Compound, Space group, Method, Result
orthorhombic FeZrF7, Immm, "PET-OMat, harmonic, on a structure that the potential relaxed and DFT didn't", "lowest optical phonon at Γ (negative if imaginary) by a learned potential 70 cm⁻¹; highest phonon at Γ without the LO shift by a learned potential 616 cm⁻¹; lowest phonon among the waves that double the cell (negative if imaginary) by a learned potential 46 cm⁻¹; most imaginary phonon (negative, or 0 if there is none) by a learned potential 0 cm⁻¹; top of the phonon spectrum by a learned potential 639 cm⁻¹; mean phonon frequency by a learned potential 286 cm⁻¹"
Cu2RhTiO6, Cccm, "PET-OMat, harmonic, on a structure that the potential relaxed and DFT didn't", "lowest optical phonon at Γ (negative if imaginary) by a learned potential -67 cm⁻¹; highest phonon at Γ without the LO shift by a learned potential 720 cm⁻¹; lowest phonon among the waves that double the cell (negative if imaginary) by a learned potential -47 cm⁻¹; most imaginary phonon (negative, or 0 if there is none) by a learned potential -67 cm⁻¹; top of the phonon spectrum by a learned potential 755 cm⁻¹"
monoclinic Bi2CrSbS6, P21/m, "PET-OMat, harmonic, on a structure that the potential relaxed and DFT didn't", "lowest optical phonon at Γ (negative if imaginary) by a learned potential 19 cm⁻¹; highest phonon at Γ without the LO shift by a learned potential 334 cm⁻¹; lowest phonon among the waves that double the cell (negative if imaginary) by a learned potential 9 cm⁻¹; most imaginary phonon (negative, or 0 if there is none) by a learned potential 0 cm⁻¹; top of the phonon spectrum by a learned potential 335 cm⁻¹; mean phonon frequency by a learned potential 173 cm⁻¹"
CuPdTe3, P-3m1, "PET-MAD, harmonic, on a structure that the potential relaxed and DFT didn't", "lowest optical phonon at Γ (negative if imaginary) by a learned potential 28 cm⁻¹; highest phonon at Γ without the LO shift by a learned potential 198 cm⁻¹; lowest phonon among the waves that double the cell (negative if imaginary) by a learned potential 14 cm⁻¹; most imaginary phonon (negative, or 0 if there is none) by a learned potential 0 cm⁻¹; top of the phonon spectrum by a learned potential 207 cm⁻¹; mean phonon frequency by a learned potential 121 cm⁻¹"